Task: estimate the r2SCAN on HSE06 geometries result for a strontium–hydrogen defect pair (Sr_Hf–H_i) in o-hafnium oxide (space group No. 29) (charge 0, spin 1/2, about C1 symmetry, nucleus: O with 1 O at 2.06 Å, 2 Hf at 2.08 to 2.09 Å and 1 Sr at 2.32 Å, with the most spin) (remark: this charge is never the stable one; the electron may be partly the host's own).
Answer: ¹⁷O quadrupolar coupling constant CQ -8.95 MHz and atomic spin population (Voronoi partitioning) 0.559 electrons

Task: estimate the r2SCAN ΔSCF on r2SCAN+rVV10 geometries result for a C atom (in a molecule with no bond to the surface; bonded to 3 H and C) of intact adsorbed SiMe3(OEt) on O(2×2)/Ru(0001) surface with hcp-site O at 1/4 ML coverage (coverage = 0.99/nm2) (remark: its lab check passed, but had no case like this).
Answer: binding energy of the C 1s photoemission line (zero at the Fermi level, calibrated using one measured line) 284.40 eV

Q: What does PBEsol give for cubic cobalt (space group No. 225) (pure shear stress on the (111) plane in the [-1-12] direction) (remark: past the first instability in PBEsol)?
A: The bond length d of the most stretched Co–Co pair at a shear strain of 17.5% is 2.597 Å, the bond length d of the most stretched Co–Co pair at a shear strain of 21% is 2.641 Å, the bond length d of the most stretched Co–Co pair at a shear strain of 24.5% is 2.691 Å, the bond length d of the most stretched Co–Co pair at a shear strain of 28% is 2.742 Å and the bond length d of the most stretched Co–Co pair at a shear strain of 31.5% is 2.794 Å.

Q: What does PBEsol ΔSCF on r2SCAN+rVV10 geometries give for a C atom (in C5H13O2Si; bonded to 3 H and C) of reacted Si(nPr)(OMe)3 (split into C5H13O2Si (on W) and CH3O (on W)) on pristine W(110) (coverage = 0.67/nm2) (remark: its lab check passed, but had no case like this; other products may be lower; the hole is probably overscreened in this small cell; a charge-transfer final state, so the main line may lie higher)?
A: The binding energy of the C 1s photoemission line (zero at the Fermi level, calibrated using one measured line) is 285.40 eV.

Q: What does LAK on r2SCAN geometries give for an O atom (bonded to 3 In and 1 Ga; 3.08 Å from the defect) at an O vacancy holding two H (charge 0; as two H on metals; the missing O was bonded to 3 In and 1 Ga; nearest metals Ga at 2.1 Å, In at 2.2 Å, In at 2.2 Å, In at 2.3 Å and In at 3.6 Å) in a-In-Ga-O (cation ratio In:Ga = 3:1) (remark: such values missed their lab check; a learned potential made the glass)?
A: The C_Q(¹⁷O) is 2.57 MHz.

Task: estimate the ωB97M-V//r2SCAN+rVV10 result for the ligand transfer F* + AlCl(CH3)2 → CH3* + AlFCl(CH3), which hands CH3 to the added Al atom (originally bonded to 5 F; already with 1 CH3 in place of as many F) on α-AlF3(01-12) decorated with a single added AlF3 unit (lateral cell area of 1.92 nm²) (remark: r2SCAN+rVV10 missed its lab check on barriers; a higher saddle may lie on the way; a lower path may exist; the barrier may be largely the molecule's release from another site; the saddle covers only part of the step).
Answer: intrinsic barrier from the adsorbed state 1.65 eV, ΔETS (relative to the separated reactants) -0.55 eV, backward barrier from the adsorbed product state 1.97 eV and overall barrier height with desorption, max(Ej − Ei) for state j after state i 2.94 eV

Task: estimate the r2SCAN on HSE06 geometries result for a substitutional silver impurity (Ag_C) in cubic diamond (carbon) (charge +1, spin 1, about C3v symmetry, nucleus: C with 4 C at 1.51 to 1.56 Å and 1 Ag at 2.50 Å, 1.51 Å from the atom with the most spin, mean of 3 alike).
Answer: atomic spin population (Voronoi partitioning) -0.004 electrons

Task: estimate the rev-vdW-DF2 result for Et2Zn on the bare (100) face of ZrN (intact molecule, surface coverage 0.73 nm^-2).
Answer: shortest bond from adsorbate Zn to surface N 2.06 Å

Task: estimate the HSE06 ΔSCF result for an O atom (bonded to 2 Hf at 1.94 to 1.97 Å with an angle of 118°; 2.9 Å from the defect's centre; 6.2 Å into the amorphous HfO2 from the interface) at an O vacancy (charge 0; 5.5 Å into the amorphous HfO2 from the interface) in a stack of a-HfO2/a-In3GaZn2O8 stack (remark: atoms' shifts narrowly missed their lab check; one small model of the interface).
Answer: O 1s core-level shift with respect to the mean binding energy in the interior of a-HfO2 without the defect -0.82 eV

Q: What does DD-PBE0 on HSE06 geometries give for an yttrium–hydrogen defect pair (Y_Hf–H_i) in HZO (space group No. 7) (polar orthorhombic phase, Hf and Zr in alternate (001) planes, charge +1, spin 1/2, about C1 symmetry, nucleus: O with 2 Zr at 2.06 to 2.36 Å, 1 Hf at 2.16 Å and 1 O at 2.34 Å, 2.34 Å from the atom with the most spin)?
A: The isotropic hyperfine parameter a for ¹⁷O is -39.8 MHz, the axial component of the ¹⁷O hyperfine tensor, (A∥ − A_iso)/2 is -55.2 MHz, the ¹⁷O quadrupolar coupling constant CQ is -5.45 MHz and the atomic spin population (Voronoi partitioning) is 0.342 electrons.

Q: What does rev-vdW-DF2 give for CH4 adsorbed on Rh(100)?
A: The length of the longest C-H bond within the adsorbed species is 1.11 Å.

Q: What does LC-ωPBE give for a Ge dangling bond (backed by two Ge and one O) near the interface of SiO2 on Ge(001) (0.6 Å into the Ge from interface 1, total charge 0, reaction: Ge• + HCl → Ge-Cl + H) (remark: one path at one site in one model; a route with other bond changes is lower; the released atom ends up bonded, not free; an end point may not be fully relaxed; may include a change elsewhere in the stack; more than one step, with one saddle converged; not checked against measurements)?
A: The energy of the transition state with respect to the neutral dangling bond plus free HCl is 2.24 eV.

Task: estimate the HSE06 (partly with r2SCAN force constants) + T-matrix and Boltzmann transport result for Al on Zr's site in monoclinic ZrO2 (space group P21/c) (charge -1, no free-carrier scattering, 1e20 defects/cm³, axes a < b < c) (remark: the same calculation in r2SCAN missed its lab check on dopants that give free carriers; the defect's scattering is probably a little low; the host's anharmonic force constants fit less well than usual).
Answer: phonon thermal conductivity in the b direction at 300 K 10.1 W m-1 K-1

Q: What does r2SCAN molecular dynamics give for a recoiling O atom in InGaZnO4 (layered, Ga/Zn-ordered structure, axes b < a < c, bonded to 1 Ga and 3 In, 182-atom cell at 0 K, kicked along [-1 0.49 -0.37], 60° from pointing at a bonded neighbour, on a line that passes 0.8 Å from the Zn atom 3.7 Å ahead, one trajectory after a recoil of 20.6 eV)?
A: The number of surviving Ga vacancies is 0.00, the number of surviving In vacancies is 0.00, the number of surviving O vacancies is 1, the number of surviving Zn vacancies is 0.00, the final count of defect atoms (interstitials + shifted atoms + antisites) is 2 and the number of same-species replacements is 0.00.

Q: What does rev-vdW-DF2 give for the band of the C-O stretch of O bonded to C and two Mo (the 3rd highest in wavenumber of 3 such; one mode per cell) at the reacting site after the step Ru(dmbd)(CO)3 → Ru(dmbd)(CO)2* + CO* (dmbd = 2,3-dimethylbutadiene) on bare Mo(110) surface (lateral cell size 1.1 nm²) (remark: the product may have lower forms)?
A: The ⟨d⟩ of the stretching bonds is 1.349 Å.

Q: What does r2SCAN give for an H atom (neighbours Ga at 1.62 Å (which has 3 O), Zn at 1.94 Å (3 O); nearest O at 2.85 and 2.87 Å) at an O vacancy holding one H (charge +1; as H on metal; the missing O was bonded to 2 Ga and 1 Zn; nearest metals Ga at 1.8 Å, Zn at 2.1 Å, Ga at 2.8 Å, Zn at 2.9 Å and Ga at 3.2 Å) in a-Ga-Zn-O (cation ratio Ga:Zn = 1:1) (remark: such values missed their lab check, which had only other elements; a learned potential made the glass)?
A: The ²H quadrupole coupling constant C_Q is 0.075 MHz and the quadrupole asymmetry parameter η is 0.12.

Q: What does r2SCAN+rVV10 give for the etch step (*N)2(*NH)Si(SH) + HF(g) + H2O(g) → (*N)2SiF(SH) + *NH2 + H2O(g) (HF breaking the Si-N back bond (to *NH), with H2O as the proton's relay) on β-Si3N4(0001) with 6.0 NH2 and 6.0 NH per nm² (1.50 nm² cell) (remark: this method missed its lab check on barriers; a higher saddle may lie on the way; the path runs on past a lower adduct)?
A: The ΔETS vs. isolated reactants is 0.78 eV and the reverse barrier from an intermediate is 1.27 eV.

Q: What does transition-state theory on rev-vdW-DF2//r2SCAN+rVV10 give for the reaction O-H* + Al(iBu)3 → O-Al(iBu)2* + isobutane (first ligand exchange) on SiO2(101) (α-cristobalite, 4.9 single silanols/nm²) (periodic cell with a 1.63 nm² cross section) (remark: r2SCAN+rVV10 missed its lab check on barriers)?
A: The log10(k/s⁻¹) from the adsorbed state at 100 °C is 7.4, the log10(k/s⁻¹) from the adsorbed state at 200 °C is 8.6, the log10(k/s⁻¹) from the adsorbed state at 300 °C is 9.3 and the log10(k/s⁻¹) from the adsorbed state at 400 °C is 9.9.

Task: estimate the r2SCAN result for an ordered alloy with Si on 1 of 16 Ge sites in Ge (space group Fd-3m) (neutral Ge15Si cell of symmetry R3m).
Answer: average lattice parameter a referred to the host unit cell 5.663 Å

Q: What does PW6B95-D3(BJ)//ωB97X-D3(BJ) give for the gas-phase ligand exchange TiHCl3 + SiH4 → TiH2Cl2 + SiH3Cl (remark: not checked against measurements; the saddle lies below the separated products)?
A: The enthalpic barrier at 298 K from infinitely separated reactants along the singlet reaction path is 83.0 kJ mol⁻¹.

Task: estimate the rev-vdW-DF2//r2SCAN+rVV10 result for the reaction Sn(N2H4)2* + 4 F* → Sn vacancy + SnF4(N2H4)2(g) at a top Sn atom (originally bonded to 6 F) on (001) surface of SnF4 (lateral cell area of 1.65 nm²) (remark: not checked against measurements).
Answer: energy cost of releasing the etch product from the surface into the gas phase 3.93 eV

Q: What does PBEsol give for Fe-doped rocksalt GaN with 8.33% of the cation sites substituted (cell and ions relaxed to zero stress, single Ga44Fe4N48 SQS cell) (remark: not checked against measurements; an electronic state is unsure)?
A: The lattice parameter a is 4.220 Å.

Task: estimate the PBEsol result for the band of the S-H stretch of hydrogen-bonded SH2 bonded to Zn (the lower in wavenumber of 2 such; one mode per cell) at the reacting site after the step S-H* + MoO2Cl2 → S-MoO2Cl* + HCl on H2S/zb-ZnS(110) (one molecule per top-layer Zn, 1/3 dissociated into SH and H) (lateral cell size 1.2 nm²) (remark: the product may have lower forms).
Answer: harmonic frequency ω 2097 cm-1

Task: estimate the TASK result for near-interface As_Ga in the Al2O3/As-terminated In0.5Ga0.5As(001) system (d = 5.5 Å into In0.5Ga0.5As, interface 1: upper As-term. In0.5Ga0.5As(001)/Al2O3) (remark: one site in one model; shallow levels aren't counted).
Answer: lowest-energy charge state with the Fermi level at the In0.5Ga0.5As valence band edge 1 e and stable charge state at the CBM of In0.5Ga0.5As 0.00 e